Calculated properties

crystal & symmetry & case & method & surface energy per unit area [J/m2] \\
\hline
WMo & Cmmm & (021) surface & r2SCAN meta-GGA & 3.72 \\